| compound | symmetry | functional | hyperbolic spectral bandwidth Δ(ħω) [eV] | absorptive part ε2 of the interband dielectric function averaged from 800 to 2500 nm |
|---|---|---|---|---|
| Y2MgAg2 | P4/mbm | DFT-r2SCAN | 0.00 | 33 |
| Ni4Zn3Al | P4/mmm | DFT-r2SCAN | 0.00 | 20 |
| GaPdMg3 | No. 6 | DFT-r2SCAN | 0.00 | 51 |
| RhCoZr6 | No. 139 | DFT-r2SCAN | 0.00 | 52 |
| In4Pd3Ru | No. 123 | DFT-r2SCAN | 0.00 | 27 |
| Al2Ga5Zn4 | No. 71 | DFT-r2SCAN | 0.00 | 108 |
| Ga11PdCa | No. 12 | DFT-r2SCAN | 0.00 | 91 |
| ScPt4Zn3 | I4/mmm | DFT-r2SCAN | 0.00 | 37 |
| Sr2RhSi | R3m | r2SCAN+rVV10 | 0.27 | 15 |
| AuRh2Nb3 | No. 123 | DFT-r2SCAN | 0.00 | 51 |
| Cu6ScSi2 | No. 123 | DFT-r2SCAN | 0.00 | 36 |
| Zn6PdSr2 | No. 164 | DFT-r2SCAN | 0.00 | 46 |
| Ga7In2 | No. 162 | DFT-r2SCAN | 0.00 | 32 |
| ZnLi2Rb3F9 | No. 164 | DFT-r2SCAN | 0.00 | 3.9 |
| Zn3Ag4MgCa2 | No. 115 | DFT-r2SCAN | 0.00 | 38 |
| Ca4Ag2N | I41/amd | DFT-r2SCAN | 0.00 | 12 |
| Al4AuRh3 | No. 123 | DFT-r2SCAN | 0.00 | 32 |
| Zn3Pd2Ba | No. 63 | DFT-r2SCAN | 0.00 | 42 |
| Pt3MgSr2As4 | No. 115 | DFT-r2SCAN | 0.00 | 27 |
| NiCaGe | No. 14 | DFT-r2SCAN | 0.00 | 33 |
| Cr3Ti2Si | No. 194 | DFT-r2SCAN | 0.00 | 49 |
| Sn3Ir4La2Ge | No. 115 | DFT-r2SCAN | 0.00 | 34 |
| BiPdSb | No. 129 | r2SCAN+rVV10 | 0.00 | 64 |
| SrMg4 | I4/m | DFT-r2SCAN | 0.00 | 53 |